First-principles data

Calculations on the gas-phase reaction BMe2(NEt2) → BHMe2 + EtN=CHMe with transition-state theory on CCSD(T)//PBE0-D3(BJ) (remark: not checked against measurements) yield a log10 of the high-pressure rate constant in s⁻¹ (200 °C) of -12.7, a log10 of the high-pressure rate constant in s⁻¹ (300 °C) of -8.1 and a log10 of the high-pressure rate constant in s⁻¹ (400 °C) of -4.9.

With transition-state theory on r²SCAN-D4//PBE0-D3(BJ), we obtain for the gas-phase reaction Sn(iBu)4 → SnH(iBu)3 + Me2C=CH2 (remark: not checked against measurements) a log10 of the high-pressure rate constant in s⁻¹ (200 °C) of -16.6, a log10 of the high-pressure rate constant in s⁻¹ (300 °C) of -11.3 and a log10 of the high-pressure rate constant in s⁻¹ (400 °C) of -7.6.

With transition-state theory on PBE0-D3(BJ), we obtain for the gas-phase reaction NbO(OtBu)3 → NbO(OH)(OtBu)2 + Me2C=CH2 (remark: not checked against measurements) a log10 of the high-pressure rate constant in s⁻¹ (200 °C) of -9.2, a log10 of the high-pressure rate constant in s⁻¹ (300 °C) of -5.0 and a log10 of the high-pressure rate constant in s⁻¹ (400 °C) of -2.0.

Calculations on the gas-phase reaction B(OiPr)3 → BH(OiPr)2 + Me2CO with transition-state theory on CCSD(T)//PBE0-D3(BJ) (remark: not checked against measurements) yield a log10 of the high-pressure rate constant in s⁻¹ (200 °C) of -17.4, a log10 of the high-pressure rate constant in s⁻¹ (300 °C) of -11.9 and a log10 of the high-pressure rate constant in s⁻¹ (400 °C) of -8.0.

With transition-state theory on ωB97M(2)//PBE0-D3(BJ), we obtain for the gas-phase reaction TeH(OSiMe3) → Te + SiMe3(OH) (remark: not checked against measurements; the products need a change of spin) a log10 of the high-pressure rate constant in s⁻¹ (200 °C) of -5.7, a log10 of the high-pressure rate constant in s⁻¹ (300 °C) of -2.4 and a log10 of the high-pressure rate constant in s⁻¹ (400 °C) of -0.1.

With transition-state theory on CCSD(T)//PBE0-D3(BJ), we obtain for the gas-phase reaction ZnCl(StBu) → ZnCl(SH) + Me2C=CH2 (remark: not checked against measurements) a log10 of the high-pressure rate constant in s⁻¹ (200 °C) of -11.5, a log10 of the high-pressure rate constant in s⁻¹ (300 °C) of -7.0 and a log10 of the high-pressure rate constant in s⁻¹ (400 °C) of -3.8.

With transition-state theory on r²SCAN-D4//PBE0-D3(BJ), we obtain for the gas-phase reaction SiH3(NHtBu) → SiH2 + tBuNH2 (remark: not checked against measurements; the saddle lies below the separated products) a log10 of the high-pressure rate constant in s⁻¹ (200 °C) of -16.5, a log10 of the high-pressure rate constant in s⁻¹ (300 °C) of -11.3 and a log10 of the high-pressure rate constant in s⁻¹ (400 °C) of -7.6.

Calculations on the gas-phase reaction SnMe3(NHiPr) → SnMe3(NH2) + propene with transition-state theory on ωB97M(2)//PBE0-D3(BJ) (remark: not checked against measurements) yield a log10 of the high-pressure rate constant in s⁻¹ (200 °C) of -16.7, a log10 of the high-pressure rate constant in s⁻¹ (300 °C) of -11.4 and a log10 of the high-pressure rate constant in s⁻¹ (400 °C) of -7.7.

With transition-state theory on ωB97M-V//PBE0-D3(BJ), we obtain for the gas-phase reaction Se(NMe2)2 → SeH(NMe2) + MeN=CH2 (remark: not checked against measurements) a log10 of the high-pressure rate constant in s⁻¹ (200 °C) of -10.0, a log10 of the high-pressure rate constant in s⁻¹ (300 °C) of -5.8 and a log10 of the high-pressure rate constant in s⁻¹ (400 °C) of -2.8.

With transition-state theory on PBE0-D3(BJ)//ωB97M-V, we obtain for the gas-phase reaction PbEt4 → PbHEt3 + C2H4 (remark: not checked against measurements) a log10 of the high-pressure rate constant in s⁻¹ (200 °C) of -17.9, a log10 of the high-pressure rate constant in s⁻¹ (300 °C) of -12.5 and a log10 of the high-pressure rate constant in s⁻¹ (400 °C) of -8.7.

Calculations on the gas-phase reaction Zr(OEt)4 → Zr(OH)(OEt)3 + C2H4 with transition-state theory on PBE0-D3(BJ) (remark: not checked against measurements) yield a log10 of the high-pressure rate constant in s⁻¹ (200 °C) of -16.0, a log10 of the high-pressure rate constant in s⁻¹ (300 °C) of -10.7 and a log10 of the high-pressure rate constant in s⁻¹ (400 °C) of -6.9.

With transition-state theory on ωB97M-V, we obtain for the gas-phase reaction PH2(CF3) → PH + CHF3 (remark: not checked against measurements; the program warned about an electronic state; the products need a change of spin) a log10 of the high-pressure rate constant in s⁻¹ (200 °C) of -20.2, a log10 of the high-pressure rate constant in s⁻¹ (300 °C) of -14.3 and a log10 of the high-pressure rate constant in s⁻¹ (400 °C) of -10.1.

Calculations on the gas-phase reaction Ge(NEtMe)4 → GeH(NEtMe)3 + MeN=CHMe with transition-state theory on ωB97M(2)//PBE0-D3(BJ) (remark: not checked against measurements) yield a log10 of the high-pressure rate constant in s⁻¹ (200 °C) of -19.1, a log10 of the high-pressure rate constant in s⁻¹ (300 °C) of -13.3 and a log10 of the high-pressure rate constant in s⁻¹ (400 °C) of -9.3.

With transition-state theory on r²SCAN-D4//PBE0-D3(BJ), we obtain for the gas-phase reaction In(nPr)3 → InH(nPr)2 + propene (remark: not checked against measurements) a log10 of the high-pressure rate constant in s⁻¹ (200 °C) of -0.2, a log10 of the high-pressure rate constant in s⁻¹ (300 °C) of 2.3 and a log10 of the high-pressure rate constant in s⁻¹ (400 °C) of 4.0.

Calculations on the gas-phase reaction GeH3I → GeH2 + HI with transition-state theory on r²SCAN-D4//PBE0-D3(BJ) (remark: not checked against measurements; the saddle lies below the separated products) yield a log10 of the high-pressure rate constant in s⁻¹ (200 °C) of -9.2, a log10 of the high-pressure rate constant in s⁻¹ (300 °C) of -4.6 and a log10 of the high-pressure rate constant in s⁻¹ (400 °C) of -1.6.

Calculations on the gas-phase reaction SbH2(NEtMe) → SbH + HNEtMe with transition-state theory on r²SCAN-D4//PBE0-D3(BJ) (remark: not checked against measurements; the products need a change of spin) yield a log10 of the high-pressure rate constant in s⁻¹ (200 °C) of -3.6, a log10 of the high-pressure rate constant in s⁻¹ (300 °C) of -0.7 and a log10 of the high-pressure rate constant in s⁻¹ (400 °C) of 1.4.

With transition-state theory on r²SCAN-D4//ωB97M-V, we obtain for the gas-phase reaction NbHCl4 → NbCl3 + HCl (remark: not checked against measurements; the products need a change of spin) a log10 of the high-pressure rate constant in s⁻¹ (200 °C) of -6.5, a log10 of the high-pressure rate constant in s⁻¹ (300 °C) of -2.9 and a log10 of the high-pressure rate constant in s⁻¹ (400 °C) of -0.3.

Calculations on the gas-phase reaction NiHI → Ni + HI with transition-state theory on ωB97M-V//PBE0-D3(BJ) (remark: not checked against measurements; the saddle lies below the separated products; spin-orbit coupling is treated only roughly; a ground state's spin is unsure) yield a log10 of the high-pressure rate constant in s⁻¹ (200 °C) of -6.0, a log10 of the high-pressure rate constant in s⁻¹ (300 °C) of -2.7 and a log10 of the high-pressure rate constant in s⁻¹ (400 °C) of -0.4.

Calculations on the gas-phase reaction Ga(NHtBu)3 → Ga(NH2)(NHtBu)2 + Me2C=CH2 with transition-state theory on ωB97M-V//PBE0-D3(BJ) (remark: not checked against measurements) yield a log10 of the high-pressure rate constant in s⁻¹ (200 °C) of -17.0, a log10 of the high-pressure rate constant in s⁻¹ (300 °C) of -11.8 and a log10 of the high-pressure rate constant in s⁻¹ (400 °C) of -8.1.

Calculations on the gas-phase reaction Ta(tBu)F4 → TaHF4 + Me2C=CH2 with transition-state theory on CCSD(T)//PBE0-D3(BJ) (remark: not checked against measurements) yield a log10 of the high-pressure rate constant in s⁻¹ (200 °C) of -2.9, a log10 of the high-pressure rate constant in s⁻¹ (300 °C) of -0.2 and a log10 of the high-pressure rate constant in s⁻¹ (400 °C) of 1.7.

Calculations on the gas-phase reaction SiCl3(NHiPr) → SiHCl3 + HN=CMe2 with transition-state theory on CCSD(T)//PBE0-D3(BJ) (remark: not checked against measurements) yield a log10 of the high-pressure rate constant in s⁻¹ (200 °C) of -19.5, a log10 of the high-pressure rate constant in s⁻¹ (300 °C) of -13.8 and a log10 of the high-pressure rate constant in s⁻¹ (400 °C) of -9.8.

With transition-state theory on r²SCAN-D4//PBE0-D3(BJ), we obtain for the gas-phase reaction Hf(NHMe)(OMe)3 → HfH(OMe)3 + HN=CH2 (remark: not checked against measurements; the saddle lies below the separated products) a log10 of the high-pressure rate constant in s⁻¹ (200 °C) of -7.4, a log10 of the high-pressure rate constant in s⁻¹ (300 °C) of -3.9 and a log10 of the high-pressure rate constant in s⁻¹ (400 °C) of -1.4.

With transition-state theory on ωB97M-V//PBE0-D3(BJ), we obtain for the gas-phase reaction In(iPr)3 → InH(iPr)2 + propene (remark: not checked against measurements) a log10 of the high-pressure rate constant in s⁻¹ (200 °C) of -3.7, a log10 of the high-pressure rate constant in s⁻¹ (300 °C) of -0.9 and a log10 of the high-pressure rate constant in s⁻¹ (400 °C) of 1.1.

Calculations on the gas-phase reaction Ca(OEt)2 → Ca(OH)(OEt) + C2H4 with transition-state theory on CCSD(T)//PBE0-D3(BJ) (remark: not checked against measurements) yield a log10 of the high-pressure rate constant in s⁻¹ (200 °C) of -16.0, a log10 of the high-pressure rate constant in s⁻¹ (300 °C) of -10.9 and a log10 of the high-pressure rate constant in s⁻¹ (400 °C) of -7.2.

Calculations on the gas-phase reaction ZnMe(O2CH) → ZnHMe + CO2 with transition-state theory on ωB97M-V//PBE0-D3(BJ) (remark: not checked against measurements) yield a log10 of the high-pressure rate constant in s⁻¹ (200 °C) of -2.6, a log10 of the high-pressure rate constant in s⁻¹ (300 °C) of 0.2 and a log10 of the high-pressure rate constant in s⁻¹ (400 °C) of 2.2.

Calculations on the gas-phase reaction MoO2(NMe2)2 → MoO2H(NMe2) + MeN=CH2 with transition-state theory on r²SCAN-D4//PBE0-D3(BJ) (remark: not checked against measurements) yield a log10 of the high-pressure rate constant in s⁻¹ (200 °C) of -8.3, a log10 of the high-pressure rate constant in s⁻¹ (300 °C) of -4.6 and a log10 of the high-pressure rate constant in s⁻¹ (400 °C) of -1.9.

Calculations on the gas-phase reaction Hf(NiPr2)(OMe)3 → HfH(OMe)3 + iPrN=CMe2 with transition-state theory on PBE0-D3(BJ) (remark: not checked against measurements; the saddle lies below the separated products) yield a log10 of the high-pressure rate constant in s⁻¹ (200 °C) of -5.8, a log10 of the high-pressure rate constant in s⁻¹ (300 °C) of -2.5 and a log10 of the high-pressure rate constant in s⁻¹ (400 °C) of -0.1.

Calculations on the gas-phase reaction BH2Br → BH + HBr with transition-state theory on PBE0-D3(BJ) (remark: not checked against measurements; the saddle lies below the separated products) yield a log10 of the high-pressure rate constant in s⁻¹ (200 °C) of -33.2, a log10 of the high-pressure rate constant in s⁻¹ (300 °C) of -24.7 and a log10 of the high-pressure rate constant in s⁻¹ (400 °C) of -18.7.

With transition-state theory on CCSD(T)//PBE0-D3(BJ), we obtain for the gas-phase reaction Hf(nPr)Cl3 → HfHCl3 + propene (remark: not checked against measurements; the saddle lies below the separated products) a log10 of the high-pressure rate constant in s⁻¹ (200 °C) of -0.4, a log10 of the high-pressure rate constant in s⁻¹ (300 °C) of 1.9 and a log10 of the high-pressure rate constant in s⁻¹ (400 °C) of 3.6.

With transition-state theory on PBE0-D3(BJ), we obtain for the gas-phase reaction GaMe2(OiPr) → GaMe2(OH) + propene (remark: not checked against measurements) a log10 of the high-pressure rate constant in s⁻¹ (200 °C) of -14.6, a log10 of the high-pressure rate constant in s⁻¹ (300 °C) of -9.6 and a log10 of the high-pressure rate constant in s⁻¹ (400 °C) of -6.1.

With transition-state theory on ωB97M-V//PBE0-D3(BJ), we obtain for the gas-phase reaction PH2(OSiMe3) → PH + SiMe3(OH) (remark: not checked against measurements; the products need a change of spin) a log10 of the high-pressure rate constant in s⁻¹ (200 °C) of -16.7, a log10 of the high-pressure rate constant in s⁻¹ (300 °C) of -11.4 and a log10 of the high-pressure rate constant in s⁻¹ (400 °C) of -7.7.

Calculations on the gas-phase reaction AlH2(NEt2) → AlH + HNEt2 with transition-state theory on ωB97M-V//PBE0-D3(BJ) (remark: not checked against measurements; the program warned about an electronic state) yield a log10 of the high-pressure rate constant in s⁻¹ (200 °C) of -18.2, a log10 of the high-pressure rate constant in s⁻¹ (300 °C) of -12.6 and a log10 of the high-pressure rate constant in s⁻¹ (400 °C) of -8.7.